First-principles data

Formula  Space group  Case  Method  Remark  Average volume per atom [Å³ per atom]
TaRhAu  I4mm  -  PET-OMat-S (machine-learned potential)  -  16.6
NbTi3P2  I4mm  -  r2SCAN+SOC  -  14.9
FePdS2  P-6m2  under an applied pressure of 16 GPa  BEEF-vdW  doubtful  13.9
Li2BeSiTe4  P1  biaxially strained by +3% in the (001) plane  PBEsol  -  29.2